Computed values

r2SCAN gives tetragonal In₃Pt₁₂Sn [P4/mmm] an average net Bader charge per Pt atom of -0.39 e, an average net Bader charge per In atom of 1.14 e and an average net Bader charge per Sn atom of 1.25 e. r2SCAN predicts that tetragonal AsCuPdSbSr [P4/nmm] has an average net Bader charge per Sr atom of 1.43 e, an average net Bader charge per Pd atom of -0.50 e, an average net Bader charge per Cu atom of -0.06 e, an average net Bader charge per Sb atom of -0.60 e and an average net Bader charge per As atom of -0.27 e. r2SCAN gives tetragonal InMg₂Ni [P4/mmm] an average net Bader charge per Mg atom of 1.53 e, an average net Bader charge per Ni atom of -2.09 e and an average net Bader charge per In atom of -0.97 e. r2SCAN gives Sr5Ir2Ga5 [C2/m] an average net Bader charge per Sr atom of 1.32 e, an average net Bader charge per Ir atom of -1.66 e and an average net Bader charge per Ga atom of -0.66 e.